Formula  Space group  System  Theory  Remark  Shortest B–B distance [Å]  Shortest B–Co distance [Å]  Shortest Co–Co distance [Å]
hexagonal Co  P63/mmc  B atoms randomly occupying interstitial sites, c = 6.2/100 per lattice site, FM starting guess  DFT-PBEsol  many defects may have changed form on relaxing; not fully relaxed  1.79  1.83  2.17